DFT results

Calculations on the reaction [C4H7O2]* + MoCl5 → Cl* + [C4H7O2]MoCl4 at a full inhibitor layer of butanoic acid (bound by nPrCOOH + OH* → C4H7O2* + H2O; 3.4 per nm²) on amorphous SiO<sub>2</sub> surface bearing 4.1 OH groups per nm² (lateral cell area: 1.45 nm²) with optB88-vdW//r2SCAN+rVV10 (remark: not checked against measurements; an unconfirmed saddle; one patch of a glass that a learned potential made; the slab has a lower form) yield a ΔE<sub>TS</sub> (vs. separated reactants) of 0.42 eV and an energy barrier with respect to the adsorbed state of 1.85 eV.
Calculations on the reaction W(CO)6 → W(CO)5* + CO at a full inhibitor layer of aniline (bound by aniline + OH* → C6H6N* + H2O; 4.5 per nm²), less one molecule per cell, on amorphous Al<sub>2</sub>O<sub>3</sub> surface bearing 7.2 OH groups per nm² (lateral cell area: 1.11 nm²) with HSE06-D3(BJ)//r2SCAN+rVV10 (remark: not checked against measurements; from a constrained structure, not a true saddle; one patch of a glass that a learned potential made; the slab has a lower form) yield a ΔE<sub>TS</sub> (vs. separated reactants) of 2.32 eV, an energy barrier with respect to the adsorbed state of 2.91 eV and a TS energy on the inhibited surface relative to that on the uninhibited surface, each at its best site of 1.85 eV.